Calculated properties

When the first intermediate in the aqueous cleavage of the Si-H bond of Si-H at a corner of a ten-atom cage cut from silicon and capped with H, as on a (111) face (a cluster model of silicon) by water (helped by NH3) (3 further explicit waters, etchant at 1 mol/L, associative path; at this point: adduct) is calculated with B3LYP-D4/C-PCM, the Si-H distance (bond to the leaving group) is 1.491 Å, the Si-O distance (new bond) is 1.798 Å and the angle between the new bond and the bond to the leaving group is 97 degrees.
We ran B3LYP-D4/C-PCM on the second transition state in the aqueous cleavage of the Si-H bond of Si(SiH3)3-H (a cluster model of silicon) by F⁻ (6 further explicit waters, etchant at 1 mol/L, associative path; at this point: Si-H breaks and H transfer) and found that its Si-H distance (bond to the leaving group) is 2.179 Å and its magnitude of the imaginary frequency is 93 cm-1.
We ran ωB97X-D3(BJ) on the vapor-phase ligand metathesis of RhCl₃ with SiH(CH₃)₃ giving RhHCl₂ and SiCl(CH₃)₃ and found that its Si-H distance (reacting bond in the second reactant) is 1.49 Å, its Si-H Mayer bond order (reacting bond in the second reactant) is 0.94 and its Hirshfeld charge on the Si in the second reactant is 0.36 e.
We ran ωB97X-D3(BJ) on the gas-phase oxidative addition NbHCp2 + SiH2Cl2 → NbH2(SiHCl2)Cp2 and found that its Si-H distance (broken bond, in the product) is 3.59 Å, its Si-H Mayer bond order (broken bond, in the product) is 0.00, its Nb-Si distance (new bond in the product) is 2.50 Å, its Nb-Si Mayer bond order (new bond in the product) is 0.91, its Nb-H distance (new bond in the product) is 1.73 Å and its Nb-H Mayer bond order (new bond in the product) is 0.87.
When the transition state in the aqueous oxidation of the Si-H bond of Si(OSiH3)(SiH3)2-H (a cluster model of silicon's native oxide) by H2SO5 (3 further explicit waters, etchant at 1 mol/L, its parts already together, one-step oxidation; at this point: Si-O forms, H-O forms, Si-H breaks, O-O breaks and H transfer) is calculated with B3LYP-D4/C-PCM, the Si-H distance (bond to the leaving group) is 1.521 Å, the magnitude of the imaginary frequency is 470 cm-1, the Si-O distance (forming bond) is 1.972 Å and the angle between the forming bond and the bond to the leaving group is 63 degrees.
When the second transition state in the aqueous oxidation of the Si-H bond of SiH2(GeH3)-H (a cluster model of SiGe) by peracetic acid with HF (3 further explicit waters, etchant at 1 mol/L, its parts already together, multistep oxidation; at this point: H-O forms, Si-H breaks and O-O breaks) is calculated with B3LYP-D4/C-PCM, the Si-H distance (bond to the leaving group) is 1.554 Å and the magnitude of the imaginary frequency is 587 cm-1.